Calculated properties

When gaseous AlMe2(NC4H8) (name: dimethyl(pyrrolidino)aluminium) is calculated with CCSD(T)//ωB97X-D3(BJ) (remark: not checked against measurements; the ion is at best metastable), the AEA is -0.14 eV and the vertical photodetachment energy of the anion is 0.53 eV.
We ran DD-PBE0 on HSE06 geometries on the Hf–vacancy complex (HfAl–VAl) in theta-alumina (charge -1, spin 1/2, on the Al site with 4 O at a mean 1.77 Å and the Al site with 6 O at a mean 1.93 Å, about Cs symmetry, nucleus: Al with 6 O at 1.84 to 2.05 Å, 1.89 Å from the atom with the most spin, mean of 2 alike) (remark: the isotropic part lacks core polarization) and found that its isotropic component of the aluminum-27 hyperfine interaction is -24.7 MHz and its ²⁷Al dipolar hyperfine coupling b (A∥ = a_iso + 2b) is 1.19 MHz.